Simulation summary

one-shot HSE06 on r2SCAN+rVV10 orbitals and geometries predicts that a free-standing HfO₂ slab (parent phase: polar orthorhombic Pca21, orientation: (111), cation layers: 5) (polar axis: c, substitution: 3 O → 2 N, substitutions per face per cell: 1, cell area: 45 Å²) (remark: not checked against measurements; the k-mesh can miss a band edge) has an ionization energy (IE) of the surface toward which the polarization points of 6.31 eV, an ionisation energy I of the surface with negative bound charge of 7.07 eV, an EA of the positively polarized surface of 1.88 eV, a depth of the conduction band minimum below the vacuum level of the negative polar face of 2.64 eV and a computed VBM–CBM gap (counting any surface states) of 4.42 eV.